Calculated properties

ZnPd4Co (space group P4/mmm) (at 3 GPa) was studied in PBEsol, where its unit cell dimension a equals 2.741 Å, its c equals 10.74 Å, its ρ equals 11.32 g/cm^3, its avg. NN distance rNN equals 2.575 Å, its d_min(Co–first shell) equals 2.561 Å and its longest Co bond length in the first coordination shell equals 2.741 Å. Bi2ScGa (space group Ama2) was studied in PET-OMAD-S (machine-learned potential), where its average volume per atom equals 27.8 Å3/atom. Mg2C3 (space group Pnnm) (+1% biaxial strain in the (001) plane) was studied in PBEsol, where its computed band gap equals 1.45 eV. Within HSE12s, In12Cr (space group Im-3) (remark: not the ground state; doubtful) is found to have an average volume per atom of 25.6 Å3/atom.